DFT results

We ran DFT-r2SCAN on Au_i in Zn3HgO4 (space group Pmn2_1, orthorhombic) (remark: may include the filling of a band, with the framework broken) and found that its binding energy of an extra gold atom to the host lattice is -2.38 eV.
When interstitial Au in CrB-type YSi (space group Cmcm) is calculated with DFT-r2SCAN, the binding energy of an extra gold atom to the host lattice is -2.08 eV, the V(host + one Au atom) − V(host) is 25.6 Å^3 and the Au-induced change in net cell magnetic moment (one atom added) is 0.00 μ_B.